Relaxed structures from a DFT study of these cases:
- MoO2Cl2 adsorbed on a full inhibitor layer of butylphosphonic acid (bound by BuPO3H2 → PC4H10O3* + ½ H2; 4.8 per nm²) on bare Pt(111)
- the reaction [C4H9O3P]H* + MoO2Cl2 → [C4H9O3P]MoO2Cl* + HCl at a full inhibitor layer of butylphosphonic acid (bound by BuPO3H2 → PC4H10O3* + ½ H2; 4.8 per nm²) on bare Pt(111)
- the reaction MoO2Cl2 → MoO2Cl* + Cl* at a full inhibitor layer of butylphosphonic acid (bound by BuPO3H2 → PC4H10O3* + ½ H2; 4.8 per nm²) on bare Pt(111)
- MoO2Cl2 adsorbed on a full inhibitor layer of butylphosphonic acid (bound by BuPO3H2 → PC4H10O3* + ½ H2; 4.8 per nm²), less one molecule per cell, on bare Pt(111)
- the reaction MoO2Cl2 → MoO2Cl* + Cl* at a full inhibitor layer of butylphosphonic acid (bound by BuPO3H2 → PC4H10O3* + ½ H2; 4.8 per nm²), less one molecule per cell, on bare Pt(111)

They can include metastable forms and reference structures, such as a clean host or a free molecule. Learned potentials proposed many of the starting structures, and made any amorphous part.

A slab (C28Cl2H70MoO23P7Pt100), relaxed in r2SCAN+rVV10 with the first 50 atoms held:
231
Lattice="13.878 0 0 -6.939 12.0187 0 0 0 30" pbc="T T F"
Pt 0 1.602 6
Pt 2.776 1.602 6
Pt 5.551 1.602 6
Pt 8.327 1.602 6
Pt 11.102 1.602 6
Pt -1.388 4.006 6
Pt 1.388 4.006 6
Pt 4.163 4.006 6
Pt 6.939 4.006 6
Pt 9.715 4.006 6
Pt -2.776 6.41 6
Pt 0 6.41 6
Pt 2.776 6.41 6
Pt 5.551 6.41 6
Pt 8.327 6.41 6
Pt -4.163 8.814 6
Pt -1.388 8.814 6
Pt 1.388 8.814 6
Pt 4.163 8.814 6
Pt 6.939 8.814 6
Pt -5.551 11.217 6
Pt -2.776 11.217 6
Pt 0 11.217 6
Pt 2.776 11.217 6
Pt 5.551 11.217 6
Pt 1.388 0.801 8.266
Pt 4.163 0.801 8.266
Pt 6.939 0.801 8.266
Pt 9.715 0.801 8.266
Pt 12.49 0.801 8.266
Pt 0 3.205 8.266
Pt 2.776 3.205 8.266
Pt 5.551 3.205 8.266
Pt 8.327 3.205 8.266
Pt 11.102 3.205 8.266
Pt -1.388 5.609 8.266
Pt 1.388 5.609 8.266
Pt 4.163 5.609 8.266
Pt 6.939 5.609 8.266
Pt 9.715 5.609 8.266
Pt -2.776 8.012 8.266
Pt 0 8.012 8.266
Pt 2.776 8.012 8.266
Pt 5.551 8.012 8.266
Pt 8.327 8.012 8.266
Pt -4.163 10.416 8.266
Pt -1.388 10.416 8.266
Pt 1.388 10.416 8.266
Pt 4.163 10.416 8.266
Pt 6.939 10.416 8.266
Pt 0.007 0.024 10.532
Pt 8.321 0.013 10.524
Pt 11.109 0.001 10.494
Pt -1.372 2.4 10.542
Pt 1.375 2.395 10.537
Pt 4.162 2.415 10.521
Pt 6.951 2.396 10.527
Pt 9.706 2.397 10.531
Pt -2.767 4.819 10.528
Pt 0.008 4.808 10.501
Pt 2.79 4.796 10.54
Pt 5.541 4.799 10.528
Pt 8.329 4.814 10.498
Pt -4.139 7.2 10.535
Pt -1.391 7.203 10.533
Pt 1.395 7.22 10.532
Pt 4.17 7.207 10.501
Pt 6.951 7.233 10.537
Pt -2.768 9.623 10.526
Pt 0.024 9.6 10.531
Pt 2.772 9.609 10.521
Pt 5.577 9.614 10.535
Pt 8.321 9.611 10.526
Pt -4.147 12.01 10.53
Pt -1.403 12.001 10.531
Pt 2.772 1.614 12.766
Pt 5.557 1.598 12.758
Pt 11.097 1.613 12.782
Pt -1.387 4.016 12.781
Pt 1.39 4.018 12.787
Pt 6.948 4.023 12.769
Pt 9.734 4.009 12.775
Pt 0.026 6.401 12.787
Pt 2.789 6.408 12.79
Pt 5.563 6.417 12.783
Pt 8.322 6.405 12.784
Pt -4.166 8.809 12.759
Pt -1.378 8.806 12.768
Pt 4.17 8.808 12.758
Pt -5.566 11.227 12.765
Pt 0.005 11.209 12.766
Pt 2.795 11.217 12.762
Pt 5.541 11.233 12.778
Pt -0.003 1.606 13.025
Pt 8.323 1.604 12.953
Pt 4.182 4.017 12.978
Pt -2.771 6.419 12.985
Pt 1.406 8.803 12.981
Pt 6.938 8.826 13.006
Pt -2.787 11.217 12.984
C 8.226 1.527 15.004
C 4.193 3.821 15.026
C -2.624 6.478 15.044
C 1.576 8.895 15.044
C -3.014 11.072 15.03
C 0.007 1.639 15.098
C 6.963 8.92 15.071
H 0.197 10.552 15.076
H 2.955 0.988 15.176
H 7.292 1 15.229
H 4.841 2.96 15.219
H -1.636 6.904 15.249
H -3.987 8.157 15.2
H 2.539 9.389 15.218
H -3.839 10.365 15.166
H 9.062 0.894 15.322
H -1.162 3.424 15.281
H 3.164 3.542 15.279
H 7.463 3.525 15.343
H 7.784 9.603 15.319
H 5.358 10.349 15.297
H 0.022 0.591 15.417
H 0.964 2.105 15.355
H -2.608 5.428 15.35
H 1.63 7.862 15.4
H 7.234 7.913 15.405
H -2.101 10.599 15.398
H 11.776 1.946 15.469
H 9.208 3.383 15.52
H 4.862 8.672 15.479
H 5.638 5.327 15.639
C -1.137 2.413 15.717
C 8.259 2.863 15.715
H 3.951 5.854 15.713
H -0.457 9.053 15.731
C 5.67 9.38 15.713
C 0.451 9.667 15.691
C 3.621 0.341 15.769
H 9.245 6.644 15.81
C -3.716 7.248 15.759
H 4.538 0.92 15.932
C 4.618 5 15.878
Cl 0.858 5.419 16.729
H -4.933 11.502 16.89
H 1.718 10.784 17.02
H -0.5 11.896 16.995
C 2.939 0.021 17.099
H -2.156 4.389 17.069
H -2.414 8.357 17.064
C 0.81 10.175 17.088
C -1.005 2.575 17.24
C 8.084 2.634 17.213
C -3.249 7.656 17.16
C 5.8 9.516 17.235
C 4.5 4.54 17.337
H 1.93 1.924 17.394
H 7.104 2.177 17.397
H 3.499 4.111 17.447
H 4.076 10.83 17.426
H 8.827 1.9 17.546
H -0.023 2.994 17.469
H 5.211 3.73 17.536
H -4.808 9.138 17.469
H 6.557 10.273 17.475
C -0.324 11.03 17.64
H 12.801 1.607 17.748
C 11.795 3.533 17.75
H -2.847 6.785 17.684
H 6.15 8.573 17.668
H 3.698 9.124 17.668
H -1.258 10.457 17.681
H -3.371 11.358 17.679
H 10.817 3.042 17.754
H 9.165 4.418 17.842
H 7.417 4.616 17.805
H 1.028 9.338 17.756
C 2.615 1.26 17.932
C 4.452 9.896 17.859
C 8.217 3.908 18.043
H 4.208 6.58 18.024
C -4.364 8.281 17.991
H 3.524 1.828 18.157
H 8.702 7.562 18.156
C 4.657 5.65 18.383
O 2.116 7.449 18.548
O -0.549 7.51 18.579
H 5.699 5.858 18.651
Mo 0.75 6.48 18.89
P -0.043 11.632 19.3
O 5.911 0.818 19.435
P -1.818 4.269 19.373
O -0.405 4.812 19.426
O -6.103 11.768 19.37
O 8.337 0.015 19.548
P 1.876 0.836 19.513
O 2.296 4.841 19.53
O -2.921 5.286 19.616
P -3.905 8.883 19.628
O -2.927 10.029 19.58
P 4.51 10.122 19.63
H 6.339 11.517 19.724
H 6.24 1.674 19.843
P 8.142 3.555 19.803
P 3.722 5.208 19.847
H 8.855 1.468 19.899
H 2.438 10.996 19.927
H 1.647 3.001 19.96
H -5.562 10.22 20.028
O 5.359 11.348 19.988
O 1.253 2.12 20.137
O 9.19 2.406 20.074
H -3.087 6.853 20.085
H -1.357 10.157 20.13
O 6.757 3.144 20.21
O 3.105 10.277 20.222
H -3.482 11.545 20.206
H 9.598 5.037 20.289
O 5.152 8.861 20.278
O -5.253 9.323 20.305
O -0.432 10.5 20.292
O 12.003 3.106 20.441
H 4.593 8.066 20.438
O 3.027 0.384 20.468
H 11.107 2.743 20.545
H 5.362 3.797 20.453
O -3.429 7.694 20.499
O 4.382 4.003 20.558
O 8.649 4.791 20.578
O 3.79 6.483 20.798
H 2.88 6.708 21.141
Cl 0.842 6.915 21.241

A slab (C28H70O21P7Pt100), relaxed in r2SCAN+rVV10 with the first 50 atoms held:
226
Lattice="13.878 0 0 -6.939 12.0187 0 0 0 27.5" pbc="T T F"
Pt 0 1.602 6
Pt 2.776 1.602 6
Pt 5.551 1.602 6
Pt 8.327 1.602 6
Pt 11.102 1.602 6
Pt -1.388 4.006 6
Pt 1.388 4.006 6
Pt 4.163 4.006 6
Pt 6.939 4.006 6
Pt 9.715 4.006 6
Pt -2.776 6.41 6
Pt 0 6.41 6
Pt 2.776 6.41 6
Pt 5.551 6.41 6
Pt 8.327 6.41 6
Pt -4.163 8.814 6
Pt -1.388 8.814 6
Pt 1.388 8.814 6
Pt 4.163 8.814 6
Pt 6.939 8.814 6
Pt -5.551 11.217 6
Pt -2.776 11.217 6
Pt 0 11.217 6
Pt 2.776 11.217 6
Pt 5.551 11.217 6
Pt 1.388 0.801 8.266
Pt 4.163 0.801 8.266
Pt 6.939 0.801 8.266
Pt 9.715 0.801 8.266
Pt 12.49 0.801 8.266
Pt 0 3.205 8.266
Pt 2.776 3.205 8.266
Pt 5.551 3.205 8.266
Pt 8.327 3.205 8.266
Pt 11.102 3.205 8.266
Pt -1.388 5.609 8.266
Pt 1.388 5.609 8.266
Pt 4.163 5.609 8.266
Pt 6.939 5.609 8.266
Pt 9.715 5.609 8.266
Pt -2.776 8.012 8.266
Pt 0 8.012 8.266
Pt 2.776 8.012 8.266
Pt 5.551 8.012 8.266
Pt 8.327 8.012 8.266
Pt -4.163 10.416 8.266
Pt -1.388 10.416 8.266
Pt 1.388 10.416 8.266
Pt 4.163 10.416 8.266
Pt 6.939 10.416 8.266
Pt 0.004 0.027 10.533
Pt 8.318 0.015 10.521
Pt 11.104 -0.001 10.494
Pt -1.378 2.399 10.537
Pt 1.372 2.393 10.535
Pt 4.157 2.415 10.523
Pt 6.944 2.394 10.526
Pt 9.702 2.398 10.53
Pt -2.771 4.819 10.526
Pt 0.007 4.808 10.496
Pt 2.788 4.796 10.533
Pt 5.542 4.8 10.519
Pt 8.327 4.813 10.495
Pt -4.138 7.2 10.536
Pt -1.396 7.207 10.522
Pt 1.393 7.226 10.523
Pt 4.171 7.211 10.495
Pt 6.954 7.231 10.529
Pt -2.773 9.628 10.519
Pt 0.021 9.604 10.527
Pt 2.768 9.612 10.522
Pt 5.575 9.616 10.531
Pt 8.32 9.615 10.521
Pt -4.151 12.013 10.534
Pt -1.41 12.005 10.53
Pt 2.763 1.615 12.776
Pt 5.539 1.602 12.763
Pt 11.088 1.611 12.778
Pt -1.393 4.015 12.771
Pt 1.384 4.017 12.778
Pt 6.946 4.021 12.758
Pt 9.73 4.01 12.775
Pt 0.023 6.405 12.763
Pt 2.786 6.416 12.769
Pt 5.56 6.418 12.769
Pt 8.327 6.401 12.781
Pt -4.169 8.807 12.755
Pt -1.386 8.817 12.753
Pt 4.165 8.812 12.754
Pt -5.574 11.229 12.77
Pt -0.007 11.218 12.758
Pt 2.787 11.219 12.765
Pt 5.538 11.235 12.774
Pt 8.314 1.605 12.947
Pt -0.012 1.612 13.02
Pt 4.17 4.015 12.957
Pt -2.765 6.422 12.983
Pt 1.394 8.812 12.977
Pt 6.946 8.818 12.972
Pt -2.802 11.222 12.984
C 8.158 1.531 14.998
C 4.319 3.957 15.012
C -2.475 6.505 15.028
C 6.97 8.843 15.038
C 1.508 8.859 15.046
C -2.989 10.979 15.028
C -0.002 1.705 15.094
H -3.645 10.108 15.141
H 0.3 10.629 15.133
H 7.189 1.057 15.188
H -1.328 3.391 15.214
H 5.35 4.244 15.242
H -1.58 7.124 15.16
H 2.662 0.696 15.256
H 8.948 0.851 15.337
H 0.932 2.226 15.334
H 4.188 2.902 15.271
H 7.548 3.591 15.264
H -2.221 5.485 15.326
H 7.19 7.816 15.346
H -4.09 7.911 15.347
H 4.844 8.709 15.327
H 2.491 9.291 15.259
H 7.815 9.482 15.319
H 5.457 10.357 15.298
H 0.076 0.665 15.433
H 1.497 7.816 15.382
H -1.993 10.695 15.366
H 11.767 1.854 15.542
H 2.308 4.577 15.508
H 9.241 3.291 15.631
H 3.491 5.881 15.55
H -0.553 9.161 15.582
C -1.184 2.42 15.716
C 8.235 2.861 15.716
C 5.682 9.341 15.656
C 0.409 9.679 15.682
C 3.404 0.126 15.832
C 3.343 4.818 15.783
C -3.624 7.052 15.848
H 9.466 6.295 15.952
H 4.211 0.827 16.078
H -5.049 10.997 16.839
H -0.424 11.889 16.994
H -2.394 4.344 17.119
H -2.452 8.362 17.091
C -4.195 11.628 17.116
H 6.83 2.298 17.249
C -1.002 2.695 17.218
C 7.865 2.656 17.185
C -3.119 7.501 17.226
C 5.73 9.352 17.185
C 0.666 10.03 17.151
H 1.652 10.496 17.236
C 3.546 4.558 17.279
H -0.076 3.261 17.373
H 3.586 9.12 17.433
H 4.118 10.8 17.353
H 1.502 1.337 17.532
H 3.418 3.487 17.464
H 6.527 10.018 17.531
H 8.495 1.856 17.594
H 4.58 4.796 17.556
H 5.963 8.352 17.562
H -1.387 10.561 17.633
H -2.517 6.709 17.683
H -4.901 8.645 17.711
C 4.378 9.809 17.742
H -3.497 10.981 17.654
C -0.391 11.013 17.65
H -0.891 1.758 17.775
H 10.793 2.878 17.803
C 11.699 3.495 17.779
H 7.281 4.672 17.757
H 1.545 5.2 17.848
H 0.68 9.127 17.773
H 9.013 4.358 17.899
C 2.273 0.737 18.026
C 8.022 3.914 18.032
C 2.584 5.33 18.175
H 2.797 6.403 18.176
C -4.263 7.875 18.163
H 3.096 1.412 18.275
H 8.976 7.007 18.36
P -0.146 11.622 19.319
O 5.796 0.784 19.437
P -1.935 4.203 19.434
O -0.59 4.839 19.508
P 4.308 9.917 19.521
O -6.259 11.037 19.464
O 8.238 -0.001 19.567
P 1.611 0.215 19.618
O -2.924 9.769 19.617
O 10.736 5.119 19.679
H 6.05 1.711 19.793
P 7.83 3.564 19.787
P -3.757 8.516 19.768
H 6.277 11.045 19.799
H 8.637 1.504 19.944
O 2.51 3.245 19.897
P 2.639 4.726 19.871
H 2.285 10.954 19.857
O 4.741 8.473 19.958
O 2.881 10.123 20.037
O 5.232 11.011 20.043
O 8.909 2.454 20.121
O 6.429 3.163 20.121
H -1.435 10.093 20.134
O 0.859 1.403 20.246
H 1.428 2.255 20.21
H -3.005 6.458 20.199
H 8.309 9.611 20.217
H -3.591 11.099 20.243
H 9.288 4.981 20.347
H 0.654 5.321 20.348
O -0.52 10.476 20.298
O 11.861 2.981 20.447
H 4.692 4.503 20.507
O 4.024 5.211 20.474
O 8.786 8.808 20.543
O -4.124 11.891 20.544
H 10.944 2.7 20.596
O 8.315 4.82 20.563
O -3.009 7.434 20.557
O 1.588 5.54 20.675
H 4.481 8.165 20.836

A slab (C28H70O21P7Pt100), relaxed in r2SCAN+rVV10 with the first 50 atoms held:
226
Lattice="13.878 0 0 -6.939 12.0187 0 0 0 27.5" pbc="T T F"
Pt 0 1.602 6
Pt 2.776 1.602 6
Pt 5.551 1.602 6
Pt 8.327 1.602 6
Pt 11.102 1.602 6
Pt -1.388 4.006 6
Pt 1.388 4.006 6
Pt 4.163 4.006 6
Pt 6.939 4.006 6
Pt 9.715 4.006 6
Pt -2.776 6.41 6
Pt 0 6.41 6
Pt 2.776 6.41 6
Pt 5.551 6.41 6
Pt 8.327 6.41 6
Pt -4.163 8.814 6
Pt -1.388 8.814 6
Pt 1.388 8.814 6
Pt 4.163 8.814 6
Pt 6.939 8.814 6
Pt -5.551 11.217 6
Pt -2.776 11.217 6
Pt 0 11.217 6
Pt 2.776 11.217 6
Pt 5.551 11.217 6
Pt 1.388 0.801 8.266
Pt 4.163 0.801 8.266
Pt 6.939 0.801 8.266
Pt 9.715 0.801 8.266
Pt 12.49 0.801 8.266
Pt 0 3.205 8.266
Pt 2.776 3.205 8.266
Pt 5.551 3.205 8.266
Pt 8.327 3.205 8.266
Pt 11.102 3.205 8.266
Pt -1.388 5.609 8.266
Pt 1.388 5.609 8.266
Pt 4.163 5.609 8.266
Pt 6.939 5.609 8.266
Pt 9.715 5.609 8.266
Pt -2.776 8.012 8.266
Pt 0 8.012 8.266
Pt 2.776 8.012 8.266
Pt 5.551 8.012 8.266
Pt 8.327 8.012 8.266
Pt -4.163 10.416 8.266
Pt -1.388 10.416 8.266
Pt 1.388 10.416 8.266
Pt 4.163 10.416 8.266
Pt 6.939 10.416 8.266
Pt 0.006 0.021 10.528
Pt 8.318 0.015 10.526
Pt -1.372 2.398 10.541
Pt 1.377 2.395 10.524
Pt 4.164 2.423 10.518
Pt 6.948 2.398 10.523
Pt 9.71 2.396 10.525
Pt -2.767 4.822 10.522
Pt 0.003 4.814 10.494
Pt 2.784 4.806 10.522
Pt 5.538 4.802 10.526
Pt 8.326 4.813 10.496
Pt -4.137 7.203 10.539
Pt -1.399 7.214 10.532
Pt 1.387 7.229 10.522
Pt 4.168 7.217 10.496
Pt 6.953 7.23 10.525
Pt -2.765 9.632 10.527
Pt 0.02 9.608 10.537
Pt 2.764 9.614 10.526
Pt 5.574 9.616 10.532
Pt 8.325 9.611 10.518
Pt -4.144 12.012 10.527
Pt -1.405 12.006 10.537
Pt 4.166 12.017 10.495
Pt 2.78 1.617 12.753
Pt 5.549 1.616 12.761
Pt 11.104 1.609 12.783
Pt -1.385 4.006 12.776
Pt 1.382 4.024 12.762
Pt 6.936 4.03 12.768
Pt 9.736 4.014 12.758
Pt 0.013 6.408 12.77
Pt 2.776 6.427 12.764
Pt 5.561 6.424 12.767
Pt 8.328 6.405 12.781
Pt -4.156 8.812 12.758
Pt -1.381 8.817 12.78
Pt 4.164 8.819 12.762
Pt -5.561 11.225 12.758
Pt 0.001 11.221 12.776
Pt 2.788 11.222 12.768
Pt 5.541 11.232 12.777
Pt 8.317 1.618 12.93
Pt 0.011 1.603 12.999
Pt 4.156 4.032 12.961
Pt -2.767 6.419 12.991
Pt 1.389 8.811 12.988
Pt 6.941 8.819 12.962
Pt -2.785 11.221 13
C 8.256 1.633 14.985
C 4.022 4.059 15.018
C 7.047 8.847 15.021
C 0.209 1.648 15.061
H -0.858 3.535 15.144
C -2.575 6.397 15.052
C 1.518 8.759 15.057
C -3.025 11.14 15.053
H 7.24 1.321 15.249
H 1.267 1.885 15.221
H -1.521 6.632 15.241
H 7.999 9.341 15.245
H 5.65 10.493 15.247
H -4.026 10.719 15.208
H 0.716 10.756 15.178
H 8.957 0.849 15.294
H 3.425 1.208 15.266
H 9.599 3.287 15.3
H 3.039 3.637 15.253
H -2.754 5.358 15.344
H 7.127 7.8 15.331
H -3.552 8.313 15.267
H 2.58 8.925 15.266
H 0.032 0.624 15.404
H 4.791 3.353 15.35
H 7.896 3.736 15.351
H 5.185 5.823 15.435
H 3.448 6.122 15.366
H 1.253 7.745 15.368
H -2.288 10.417 15.415
C 8.607 2.95 15.64
H 5.068 0.811 15.736
C 4.205 5.399 15.701
H 5.003 8.925 15.713
H -0.389 9.503 15.72
C 5.91 9.543 15.741
C 0.663 9.807 15.735
C 4.033 0.446 15.773
C -0.672 2.652 15.781
H 9.372 6.953 15.834
C -3.485 7.352 15.798
H 12.22 2.219 15.99
H 0.905 3.696 16.8
H 7.549 0.17 17.082
C -0.014 3.161 17.072
H -1.447 4.77 17.129
H -1.962 8.069 17.145
H 2.521 0.007 17.246
C 3.567 0.337 17.229
C 8.628 2.79 17.16
C 4.123 5.193 17.22
C -2.961 7.623 17.215
C 6.322 9.837 17.183
C 1.109 10.084 17.176
H 2.19 10.257 17.187
H 7.169 10.535 17.167
H 9.243 1.915 17.404
H 3.052 2.428 17.44
H 10.124 4.334 17.407
H -4.154 9.427 17.392
H 7.614 2.582 17.521
H 4.644 4.261 17.45
H 3.079 5.077 17.532
H 5.67 6.688 17.536
H 4.734 11.283 17.533
H 0.267 2.315 17.71
H 6.688 8.919 17.657
H -0.69 11.169 17.711
C 0.393 11.323 17.713
C -0.952 4.093 17.835
H 8.493 4.855 17.838
H -2.837 6.684 17.762
H 0.914 9.211 17.807
H -2.793 11.594 17.759
C 3.678 1.682 17.939
H 4.706 2.064 17.888
C 9.19 4.011 17.876
C 4.773 6.311 18.042
C -3.894 8.549 17.995
C 5.195 10.423 18.032
H 4.087 7.148 18.202
H 9.047 8.037 18.244
H 4.407 9.685 18.206
H -1.719 3.505 18.345
O 0.851 6.06 18.423
P -0.148 5.171 19.044
O -2.005 10.024 19.311
O 13.666 0.151 19.415
O 6.223 4.485 19.387
P 0.842 11.761 19.385
P -3.212 9.181 19.535
O 9.245 0.003 19.568
H 9.928 1.512 19.645
P 9.573 3.695 19.607
P 5.335 5.661 19.622
P 5.822 11.005 19.614
H 1.166 0.582 19.74
O 6.952 1.073 19.679
P 3.217 1.731 19.682
O 10.417 2.375 19.677
O -1.359 5.948 19.718
O 2.169 0.602 19.972
H 7.489 1.868 19.966
O 2.773 3.11 20.044
H 7.388 3.901 20.004
H -2.171 5.383 19.953
H 1.252 3.843 20.109
H -0.613 10.322 20.051
H 5.32 1.225 20.18
O 0.355 4.241 20.207
O 10.293 4.833 20.215
O -4.422 9.967 20.2
H -4.34 10.953 20.183
H 3.735 11.464 20.197
O 8.196 3.304 20.283
H -2.301 7.363 20.288
O 6.551 9.759 20.284
H 7.528 9.792 20.276
O 0.302 10.651 20.321
H 3.625 4.507 20.361
O 6.162 6.785 20.353
O 4.407 1.19 20.538
O 4.097 5.373 20.519
H 5.775 7.659 20.498
O -3.021 7.99 20.522
O 4.614 11.194 20.572

A slab (C28Cl2H70MoO23P7Pt100), relaxed in r2SCAN+rVV10 with the first 50 atoms held:
231
Lattice="13.878 0 0 -6.939 12.0187 0 0 0 30" pbc="T T F"
Pt 0 1.602 6
Pt 2.776 1.602 6
Pt 5.551 1.602 6
Pt 8.327 1.602 6
Pt 11.102 1.602 6
Pt -1.388 4.006 6
Pt 1.388 4.006 6
Pt 4.163 4.006 6
Pt 6.939 4.006 6
Pt 9.715 4.006 6
Pt -2.776 6.41 6
Pt 0 6.41 6
Pt 2.776 6.41 6
Pt 5.551 6.41 6
Pt 8.327 6.41 6
Pt -4.163 8.814 6
Pt -1.388 8.814 6
Pt 1.388 8.814 6
Pt 4.163 8.814 6
Pt 6.939 8.814 6
Pt -5.551 11.217 6
Pt -2.776 11.217 6
Pt 0 11.217 6
Pt 2.776 11.217 6
Pt 5.551 11.217 6
Pt 1.388 0.801 8.266
Pt 4.163 0.801 8.266
Pt 6.939 0.801 8.266
Pt 9.715 0.801 8.266
Pt 12.49 0.801 8.266
Pt 0 3.205 8.266
Pt 2.776 3.205 8.266
Pt 5.551 3.205 8.266
Pt 8.327 3.205 8.266
Pt 11.102 3.205 8.266
Pt -1.388 5.609 8.266
Pt 1.388 5.609 8.266
Pt 4.163 5.609 8.266
Pt 6.939 5.609 8.266
Pt 9.715 5.609 8.266
Pt -2.776 8.012 8.266
Pt 0 8.012 8.266
Pt 2.776 8.012 8.266
Pt 5.551 8.012 8.266
Pt 8.327 8.012 8.266
Pt -4.163 10.416 8.266
Pt -1.388 10.416 8.266
Pt 1.388 10.416 8.266
Pt 4.163 10.416 8.266
Pt 6.939 10.416 8.266
Pt 0.015 0.022 10.521
Pt 8.32 0.019 10.522
Pt 4.159 2.405 10.512
Pt 6.951 2.394 10.523
Pt 9.698 2.399 10.529
Pt 12.493 2.391 10.524
Pt -2.785 4.828 10.517
Pt 0.006 4.813 10.504
Pt 2.786 4.792 10.539
Pt 5.538 4.792 10.52
Pt 8.322 4.82 10.493
Pt -4.128 7.209 10.55
Pt 1.386 7.224 10.537
Pt 4.172 7.209 10.482
Pt 6.958 7.228 10.52
Pt -2.769 9.62 10.531
Pt 0.014 9.599 10.533
Pt 2.765 9.614 10.512
Pt 5.581 9.611 10.52
Pt 8.328 9.605 10.524
Pt -4.152 12.005 10.525
Pt -1.407 11.997 10.515
Pt 4.168 12.014 10.488
Pt 1.367 2.426 10.571
Pt -1.373 7.189 10.579
Pt 5.556 1.591 12.744
Pt -1.455 3.985 12.726
Pt 2.839 6.437 12.729
Pt 4.171 8.818 12.741
Pt 2.777 1.57 12.759
Pt 11.063 1.595 12.779
Pt 1.363 3.943 12.811
Pt 6.942 4.018 12.765
Pt 9.699 4.004 12.774
Pt -0.051 6.428 12.818
Pt 5.573 6.409 12.762
Pt 8.314 6.401 12.786
Pt -4.171 8.818 12.789
Pt -1.406 8.833 12.794
Pt -5.574 11.205 12.766
Pt 0.001 11.219 12.754
Pt 2.786 11.226 12.761
Pt 5.527 11.212 12.763
Pt 4.186 3.978 12.949
Pt -0.049 1.559 12.977
Pt 8.303 1.607 12.973
Pt -2.819 6.418 13.028
Pt 1.398 8.838 12.965
Pt 6.938 8.807 12.959
Pt -2.786 11.216 12.983
Cl 0.887 5.27 14.856
C -0.013 1.568 15.031
C 8.183 1.558 15.027
C 4.208 3.772 14.997
C 6.951 8.813 15.015
C 1.603 8.975 15.023
C -2.664 11.32 15.039
C -2.666 6.417 15.086
H 0.258 10.666 15.076
H 4.896 2.946 15.222
H -1.223 3.344 15.243
H 2.59 9.424 15.182
H 5.393 10.302 15.221
H -1.797 11.958 15.242
H 2.719 0.775 15.259
H 7.237 1.055 15.256
H 0.968 1.996 15.268
H 3.195 3.456 15.27
H -1.656 6.783 15.3
H 7.145 7.781 15.326
H -3.845 8.213 15.312
H 7.818 9.423 15.296
H -0.019 0.52 15.352
H 9.005 0.909 15.351
H 7.444 3.56 15.387
H -2.718 5.363 15.381
H 1.623 7.945 15.392
H -2.428 10.307 15.385
H 9.19 3.41 15.473
H 5.605 5.343 15.511
H 3.914 5.84 15.531
H 4.857 8.652 15.506
H -4.727 11.162 15.642
H 11.817 1.86 15.687
C -1.09 2.371 15.736
C 8.252 2.899 15.73
C 5.693 9.344 15.671
C 0.534 9.804 15.708
C -3.889 11.865 15.74
C 4.592 5.013 15.776
H 9.198 6.746 15.785
C -3.703 7.246 15.82
H -0.385 9.216 15.828
H 1.878 10.987 16.901
H 6.612 0.045 17.119
C 0.999 10.354 17.059
C 3.334 0.131 17.219
C -0.663 2.619 17.184
C 8.175 2.711 17.248
H 0.344 3.053 17.159
C 5.92 9.559 17.163
H 3.965 1.026 17.295
H -1.896 4.412 17.312
C 4.499 4.716 17.273
C -3.287 7.526 17.269
H -2.349 8.088 17.273
H 6.713 10.304 17.294
H -4.628 9.219 17.438
H 4.229 10.899 17.388
H 1.361 0.984 17.495
H 8.923 1.967 17.542
H 7.2 2.303 17.534
H 5.188 3.906 17.541
H 3.489 4.349 17.488
H 9.269 4.551 17.536
H 6.283 8.632 17.622
H -0.606 1.676 17.736
H 1.313 9.534 17.708
C -0.101 11.179 17.722
H -3.034 11.326 17.656
H -3.086 6.59 17.804
H 4.134 6.779 17.825
H -1.025 10.594 17.784
C -1.603 3.562 17.94
H 7.567 4.689 17.941
H 3.89 9.248 17.905
C 4.66 10.026 17.892
C 2.043 0.311 18.019
C 8.431 4.017 18.001
H 5.818 6.278 18.043
C -4.366 8.319 18.009
C 4.776 5.952 18.135
H 8.588 7.729 18.081
H -5.418 11.375 18.128
H 11.375 3.043 18.276
O 2.138 7.544 18.479
O 0.319 5.21 18.809
O -0.53 8.005 18.893
Mo 0.768 7.019 19.322
P -0.784 4.246 19.362
P 0.252 11.739 19.389
O 8.622 0.106 19.611
P 5.04 10.522 19.569
O 5.929 11.709 19.58
P 2.28 0.984 19.669
O 6.285 0.978 19.656
O 2.349 2.492 19.654
P 8.895 3.835 19.734
P -3.972 8.882 19.671
H 9.296 1.682 19.847
O -2.866 9.888 19.753
H 5.344 0.829 19.896
O 9.782 2.551 19.874
H 2.879 4.035 19.89
P 4.453 5.587 19.855
H 0.885 2.924 19.981
O 2.99 5.026 19.98
O 9.739 5.035 20.111
H 2.964 11.181 20.066
H -3.224 11.413 20.126
H 0.285 0.149 20.224
O 3.646 0.401 20.214
O -0.082 3.166 20.201
H -2.763 4.985 20.21
H 7.738 9.218 20.229
O 5.806 9.294 20.25
O -5.257 9.628 20.196
H -1.033 10.159 20.171
O -1.703 5.068 20.263
H 9.868 6.747 20.34
H 5.244 8.512 20.433
O -0.166 10.579 20.368
O 3.712 10.597 20.386
H 6.805 4.081 20.531
O 5.487 4.73 20.46
O 1.167 0.481 20.611
O 7.684 3.584 20.642
O 4.31 7.004 20.595
O -3.666 7.644 20.568
H 3.47 7.113 21.076
Cl 1.155 7.272 21.548
